Computed values

Formula & Space group & System & Theory & Remark & Result \\
\hline
HfZr2N3 & P2/m & +1.5% isotropic strain within the (001) plane & DFT (PBEsol) & - & D(E) averaged from about 0.4 eV below to about 0.4 eV above E_F 0.330 states/eV per atom \\
MnFeNi2 & Pmmm & +2% isotropic strain within the (001) plane & AM05 & - & D(E) averaged from about 0.4 eV below to about 0.4 eV above E_F 0.974 states/eV per atom; maximum local spin moment 2.930 μ_B \\
Pt2NiAg2Cu7 & Pmmm & at 4 GPa & DFT (PBEsol) & doubtful: the average over energy may be far from the value at the Fermi level itself, and can even change the other way & D(E) averaged from about 0.4 eV below to about 0.4 eV above E_F 0.462 states/eV per atom \\
Ti3Rh5 & Pbam & [100], [001] shear strain component = +3.38% & DFT (PBE) & - & D(E) averaged from about 0.4 eV below to about 0.4 eV above E_F 0.543 states/eV per atom; E(ε) − E(0) 5.063 meV/atom; shear stress τ 3.257 GPa \\
ordered SnS1.25Te0.75 & Cm & +1.5% isotropic strain within the (100) plane & PBE+D3(BJ) & - & D(E) averaged from about 0.4 eV below to about 0.4 eV above E_F 0.218 states/eV per atom; E(ε) − E(0) 3.640 meV/atom; mean biaxial stress (tension positive) 1.505 GPa \\
Ti5MoN6 & C2/m & - & DFT (PBEsol) & - & D(E) averaged from about 0.4 eV below to about 0.4 eV above E_F 0.438 states/eV per atom \\
Nb3MoS8 & Pmm2 & - & rev-vdW-DF2 & doubtful & D(E) averaged from about 0.4 eV below to about 0.4 eV above E_F 0.576 states/eV per atom \\
MoReS2Te2 & Imm2 & - & DFT (PBE) & - & D(E) averaged from about 0.4 eV below to about 0.4 eV above E_F 0.397 states/eV per atom \\
Ti2C (dititanium carbide) & Fd-3m & - & DFT-LDA & - & D(E) averaged from about 0.4 eV below to about 0.4 eV above E_F 0.536 states/eV per atom \\
ordered Ta0.5Nb0.5N & P-6m2 & - & r2SCAN meta-GGA & - & D(E) averaged from about 0.4 eV below to about 0.4 eV above E_F 0.069 states/eV per atom \\
ordered Hf0.5Zr0.5N & P3m1 & - & DFT (PBE) & - & D(E) averaged from about 0.4 eV below to about 0.4 eV above E_F 0.310 states/eV per atom \\
WAl2 & I41/amd & at 4 GPa & WC & - & D(E) averaged from about 0.4 eV below to about 0.4 eV above E_F 0.706 states/eV per atom \\